Computed values

We ran PBE on a free-standing 2D crystal of magnesium copper chloride MgCuCl4 and found that its mean nearest-neighbor separation is 2.419 Å, its height difference Δz between the highest and lowest atoms is 2.766 Å, its a-axis length is 3.663 Å, its b-axis lattice constant is 6.125 Å and its mean Cu-site bond distance (CN = 6) is 2.469 Å. We ran GFN1-xTB (tight binding) on WZ InP and found that its Voigt–Reuss–Hill shear modulus is 25.50 GPa, its polycrystalline Young's modulus (Hill) is 67.96 GPa, its C11 is 103.4 GPa, its C12 is 52.00 GPa, its C13 is 43.20 GPa and its C33 is 126.6 GPa. When InP (F-43m) is measured, the shear modulus is 33 GPa and the Young's modulus is 89 GPa. When MoReS4 in P-6m2 (at 2 GPa) is calculated with PBE+D3(BJ), the a-axis length is 3.117 Å, the unit-cell edge length c is 11.72 Å, the ρ_calc is 6.907 g/cm³, the mean nearest-neighbor separation is 2.393 Å, the shortest Re–neighbor distance in the first coordination shell is 2.394 Å and the longest center-to-vertex distance in the Re coordination polyhedron is 2.394 Å. When In4Se3S in P3m1 is calculated with PBE+D3(BJ), the a-axis length is 3.999 Å, the unit-cell edge length c is 16.48 Å, the ρ_calc is 5.298 g/cm³, the mean nearest-neighbor separation is 2.630 Å, the shortest Se–neighbor distance in the first coordination shell is 2.650 Å and the longest center-to-vertex distance in the Se coordination polyhedron is 2.653 Å. We ran GFN1-xTB (tight binding) on SnSi3CGe3 in Pmm2, No. 25 and found that its volume is 20 Å3/atom. When SrAl2ZrO6 in I-42m is calculated with mBJ, the electron band mass is 1.41 mₑ. When Hf2N2O in C2/c is calculated with rSCAN, the theoretical Eg (direct) is 2.552 eV. When Cd3ZnS4 in P3m1 is calculated with PBE, the heat of formation is -0.7 eV per atom. We ran PW91 on SrCeO3 in P3m1 and found that its reciprocal of the direction-averaged inverse hole effective mass is 3.118 mₑ. We ran BLYP on La2FeAlO6 in P4/mmm (at 10 GPa) (remark: doubtful) and found that its total magnetic moment per atom is 0.2 Bohr magnetons per atom. We ran PBE on the Ta-Co compound Ta2Co in I4/mcm, No. 140 (remark: doubtful: it includes the strain energy of another functional's geometry) and found that its heat of formation is -0.2 eV per atom. We ran r2SCAN+D3(BJ)-ATM on In4TeSe2S in P3m1 (P3m1 order with 0% unlike pairs) (remark: doubtful: it includes the strain energy of another functional's geometry) and found that its E − E(P3m1 order, 25% unlike pairs) is 0.388 meV atom⁻¹. We ran LDA on GaInAsSb in Pmm2, No. 25 and found that its heat of formation is -0.2 eV per atom. We ran PBEsol on the tungsten molybdenum ruthenium oxide WMoRuO9 in P4mm, No. 99 ((110) in-plane biaxial strain of +2%) and found that its a-axis length is 3.779 Å, its unit-cell edge length c is 11.53 Å, its ρ_calc is 5.296 g/cm³ and its out-of-plane strain ε⊥ for the (110) orientation is -1.715 %. We ran SevenNet-l3i5 (machine-learned potential) on the indium gallium arsenide InGa2As3 in P63mc, No. 186 and found that its C44 is 23.54 GPa, its Poisson's ratio (Hill) is 0.284, its Vickers hardness (empirical model) is 3.956 GPa, its aggregate compressional wave velocity VP is 4.111 km/s, its transverse sound velocity vt of the polycrystalline aggregate is 2.259 km/s and its Debye temperature derived from elastic moduli is 253.6 K. We ran LDA on a free-standing 2D crystal of W2S3Se (remark: doubtful) and found that its valence band maximum below the vacuum level is 5.7 eV. We ran PBEsol on Ba2YGaS5 in Cmc21 (-1.5% biaxial strain in the (010) plane) and found that its E_strained − E_unstrained is 2.668 meV atom⁻¹ and its mean biaxial stress (tension positive) is -1.097 GPa. When tetragonal PbTiO3 in P4mm is calculated with HSE06, the theoretical Eg (direct) is 3.913 eV. We ran PBE on Si2CGe in Pmn21, No. 31 and found that its theoretical band gap is 0.0 eV. When the Fe-Co-Pt-Ni compound FeCoPtNi in Pmmm, No. 47 (-1% [010] uniaxial strain) is calculated with EAM (force field), the E_strained − E_unstrained is 0.229 meV atom⁻¹ and the uniaxial normal stress (compression negative) is -0.604 GPa. When MnFeCo3Ni3 in R-3m is calculated with PBEsol, the total magnetic moment per atom is 1.5 Bohr magnetons per atom. We ran r2SCAN on the lead tin titanium oxide Pb2SnTiO6 in Pmm2, No. 25 and found that its lowest Γ-point phonon frequency excluding acoustic modes (imaginary reported as negative) is -37.16 cm^-1. We ran PBEsol on the strontium niobium titanium oxide Sr3Nb2TiO9 in P-3m1, No. 164 (-0.75% [0001] uniaxial strain) and found that its volume is 13 Å3/atom. We ran rev-vdW-DF2 on AlBP2 in C2/m, No. 12 (under 8 GPa) and found that its longest center-to-vertex distance in the B coordination polyhedron is 2.142 Å and its volumetric strain is -6.644 %.